orthorhombic ZnBa<sub>3</sub>O<sub>4</sub> [Cmmm] by HLE17 => electron band mass 0.46 mₑ
monoclinic Bi<sub>2</sub>Sc<sub>6</sub>PS<sub>3</sub> [C2/m] by DFT (LDA) => volume per atom 19.6 Å^3/atom
tetragonal GaZn<sub>2</sub>CuTe<sub>4</sub> [I-42m] by DFT-PBEsol => lowest Γ-point phonon frequency excluding acoustic modes (imaginary reported as negative) 54.42 cm-1, Tr(κ<sub>L</sub>)/3 at 300 K 12.73 W/m·K, phonon thermal conductivity perpendicular to the c-axis at 300 K 12.74 W/m·K, lattice thermal conductivity κ<sub>L</sub> along c at 300 K 12.73 W/m·K, directionally averaged lattice thermal conductivity at 300 K without isotope scattering 13.09 W/m·K
tetragonal V<sub>3</sub>NbNi<sub>4</sub> [I4/mmm] by DFT-PBEsol => density of states within about 0.2 eV of the Fermi energy 0.955 states/eV per atom, Voigt–Reuss–Hill shear modulus 81.04 GPa, Young's modulus (Voigt–Reuss–Hill average) 216.6 GPa, elastic stiffness c11 373.8 GPa, elastic stiffness c12 114.1 GPa, elastic stiffness c13 163.3 GPa